Computed values

Compound  Symmetry  Case  Theory  Remark  Result  expt.
FeAlGe  P4/nmm  -  PBEsol  -  density of states within about 0.2 eV of the Fermi energy 0.642 states/eV per atom; Hill shear modulus 78.16 GPa; aggregate Young's modulus Y (VRH) 198.3 GPa; second-order elastic constant C11 255.1 GPa; second-order elastic constant C12 53.45 GPa; second-order elastic constant C13 97.58 GPa  -
UMo₄C₄  I4/m  -  r2SCAN  -  V/N 12.1 Å³/atom  -
CaLi₄P₂  Cmmm  -  MS-PBEl  doubtful: it includes the strain energy of another functional's geometry  ΔHf -0.63 eV/atom  -
RuIn₃  P4₂/mnm  [100] axis strained uniaxially by -2.4%  MACE-MPA-0 (machine-learned potential)  -  V/N 22.6 Å³/atom  -
Zn₆SnSiNF  F4̄3m  -  r2SCAN+SOC  -  V/N 15.4 Å³/atom  -
Ni₁₂In₂AlGa  I4/mmm  -2.4% biaxial strain parallel to (001)  TM  -  density of states within about 0.4 eV of the Fermi energy 0.807 states/eV per atom; spin polarization near the Fermi level -35.87 %; highest spin magnetic moment among all atomic sites 0.370 Bohr magnetons  -
CH₆N₄O₄  P2₁/c  under an applied pressure of 6 GPa  r2SCAN+D3(BJ)  -  computed Eg 2.15 eV  -
Ge₃S₂Te₄  P3m1  under an applied pressure of 2 GPa  rev-vdW-DF2  -  V/N 23.7 Å³/atom  -
Nb₃Ru₅Ni₄  Pmmm  -3% biaxial strain parallel to (100)  HSE06  -  computed Eg 0.00 eV  -
In₂AlB₂N₅  Cm  -  r2SCAN  -  reciprocal of the direction-averaged inverse hole effective mass 1.078 mₑ  -
ZnSnAsP  I2₁2₁2₁  [100] axis strained uniaxially by +1.2%  M06-SX  -  computed Eg 1.26 eV  -
RuRh₈  I4/mmm  -  vdW-DF3-opt1  -  density of states within about 0.2 eV of the Fermi energy 1.139 states/eV per atom  -
ordered Hf₀.₇₅Zr₀.₂₅Ru  Fmmm  -  HSE06  doubtful: it includes the strain energy of another functional's geometry  ΔHf -0.98 eV/atom  -
TiNbN₂  P4/mmm  -0.8% biaxial strain parallel to (001)  r2SCAN  -  lattice parameter along the a axis 3.046 angstrom; c 4.337 angstrom; calculated density 6.963 g/cc; average nearest-neighbor distance ⟨dNN⟩ 2.154 angstrom; minimum first-shell coordination distance d_min of Ti 2.154 angstrom; maximum first-shell bond length around titanium 2.169 angstrom  -
TiCo7  P-6m2  -  PBEsol+DMFT  -  largest persistent d-electron local moment in the paramagnet 0.499 Bohr magnetons; instantaneous d-shell moment (maximum over sites) 1.618 Bohr magnetons; effective mass enhancement 1.731  -
Ti2Zr2S7Se  P3m1  -  rev-vdW-DF2  -  computed Eg 0.00 eV  -
WO3  Pbcn  -  r2SCANh  -  computed Eg 2.62 eV  WO3 (P21/c): band gap 2.8 eV (n-type)
Hf₃Fe  Pm3̄n  -  r2SCAN+rVV10  not the ground state  V/N 19.3 Å³/atom  -
Hf2Nb2C3  C2/m  -  SOGGA  -  density of states within about 0.2 eV of the Fermi energy 0.306 states/eV per atom  -
Sr₄Ag₆AlGa  Fmm2  -  PET-OMAD-S (machine-learned potential)  -  ΔHf -0.26 eV/atom  -
MnAg₅  Cmmm  -  r2SCAN  -  bulk elastic modulus 101 GPa  -
Mg2Zn5S4Se3  R3m  -  PET-MAD-S 1.6 (machine-learned potential)  -  second-order elastic constant C44 22.01 GPa; Voigt-Reuss-Hill Poisson ratio ν_VRH 0.312; polycrystalline longitudinal sound velocity 4.965 km s⁻¹; S-wave velocity of the polycrystalline material 2.597 km s⁻¹; θD^el 309.6 K  -
AlVSe₄  P2/m  using the AlTaSe₄ cell parameters  optB88-vdW  -  net magnetic moment μ 0.06 Bohr magnetons per atom  -
COS  R3m  under an applied pressure of 4.5 GPa  r2SCAN+rVV10  -  average electron effective mass 1.30 mₑ  -
Li₄SrCS  P6̄m2  -  r2SCAN  -  reciprocal of the direction-averaged inverse hole effective mass 0.733 mₑ  -
AlBNP  C2/m  using the GaBNP cell parameters  rev-vdW-DF2  -  computed lowest direct bandgap 1.965 eV  -
Zn₇BeSe₇Te  P3m1  -  PET-OMAD-S (machine-learned potential)  -  frequency of the lowest Γ-point optical mode (negative values denote imaginary frequencies) 24.88 cm-1  -
TiSi₂O₆  C2  shear strain of +3.6% between the [001] and [010] directions  PBEsol  -  reciprocal of the direction-averaged inverse hole effective mass 2.497 mₑ; strain energy 1.250 meV atom⁻¹; stress in shear 0.772 GPa  -
FeRh2In  P4/mmm  spins up-up-down  MS0  -  density of states within about 0.4 eV of the Fermi energy 0.517 states/eV per atom; spin polarization near the Fermi level -25.73 %; highest spin magnetic moment among all atomic sites 3.390 Bohr magnetons; energy relative to the FM-initialized state 7.228 meV per Fe atom  -
CrFe3Te4  P-43m  -  MGGAC  -  net magnetic moment μ 1.25 Bohr magnetons per atom  -
Zr₂SnC MAX phase  P6₃/mmc  -  HSE06  -  computed Eg 0.00 eV  -
CoNiAl  I4mm  -  revTPSS  -  computed Eg 0.00 eV  -